DFT results

[HSEsol] LiPb7Sn8Te16 (Cm): computed E_gap = 0.0 eV